When monoclinic Cm2Br5 in P21/m is calculated with r²SCAN+rVV10, the formation enthalpy is -1.97 eV/atom.

When orthorhombic BaAuSn4 in Cmcm is calculated with r²SCAN, the Ba 5p PDOS per atom integrated over occupied states is 6.0, the barium 5p band centre (filled states only, Fermi level at zero) is -13.77 eV, the Au 5d PDOS per atom integrated over occupied states is 9.6, the gold 5d band centre (filled states only, Fermi level at zero) is -5.18 eV, the Sn 5s PDOS per atom integrated over occupied states is 1.7 and the tin 5s band centre (filled states only, Fermi level at zero) is -6.85 eV.